DFT results

[r2SCAN+rVV10] TaPtCu (space group P-6m2): basal-plane ρλ = 10.73 10⁻¹⁶ Ω m², ρλ along the c-axis = 6.209 10⁻¹⁶ Ω m²